Compound; Space group; Case; Theory; Result; lab value
dolomite-type CaSn(BO₃)₂; -; -; hybrid DFT (HSE06); net magnetization 0.00 μB per atom; -
rhombohedral AuSiP; R3m, rhombohedral; gap: own, wavelength: 589, thickness: 500; r²SCAN with independent particles and r²SCAN+rVV10's gap; "spread in the absorption edge across light polarizations 0.05 eV; optical absorption coefficient α at 589 nm 18.15 per μm; maximum theoretical power conversion efficiency (PCE) of a solar absorber layer 500 nm thick 27.0 %; high-frequency dielectric constant ε_∞ in the independent-particle approximation 12.94"; -
double perovskite La₂MnTiO₆(10-1); -; -; DFT (r2SCAN); specific surface energy 1.16 J/m^2; -
monoclinic MgCr₂S₄; C2/m, monoclinic; -; DFT (r2SCAN); "G 46 GPa; tensile modulus 114 GPa"; -
rhombohedral RaSnO₃; R-3m, rhombohedral; -; DFT (r2SCAN); average volume per atom 16.0 Å³/atom; -
Hf3Zr2Si4; P21/c; -; DFT (r2SCAN); "crystal density 8.52 g/cc; ΔE vs. competing phases -13 meV per atom; cohesive energy 6.38 eV per atom; density of states at the Fermi energy 0.49 per eV per atom"; -
orthorhombic Ni₂TiO₄; Cmmm, orthorhombic; -; DFT (r2SCAN); "largest atom-resolved magnetic moment 1.58 Bohr magnetons; magnetization 0.00 T; lowest energy among non-FM spin configurations, referenced to FM -151 meV per magnetic atom"; -
orthorhombic ordered MgTe₀.₇₅Se₀.₂₅; Pmn2₁, orthorhombic; gap: G0W0, wavelength: 589, thickness: 30; r²SCAN with independent particles and G0W0's gap; "spread in the absorption edge across light polarizations 0.03 eV; optical absorption coefficient α at 589 nm 0.00 per μm; maximum theoretical power conversion efficiency (PCE) of a solar absorber layer 30 nm thick 0.0 %; high-frequency dielectric constant ε_∞ in the independent-particle approximation 4.52; constringence 19.5"; -
cubic CuSn₄S₈; F-43m, cubic; -; r²SCAN, for the best-conducting or the mean polarisation; ħω_p of the lowest plasmon (most conductive polarisation or polarisation average) 0.91 eV; -
K6CdTe4; P63mc; -; r²SCAN+rVV10; "G 7 GPa; tensile modulus 18 GPa"; -
orthorhombic V₂O₅; Pmmn, orthorhombic; -; r²SCAN+U with independent particles and r²SCAN+U's gap, at long wavelengths; "IPA birefringence Δn(0) in the static limit 0.116; independent-particle refractive index in the long-wavelength limit 2.38"; refractive index 2.42
triclinic CaCoRuO₅; P-1, triclinic; -; DFT (r2SCAN); average volume per atom 12.0 Å³/atom; -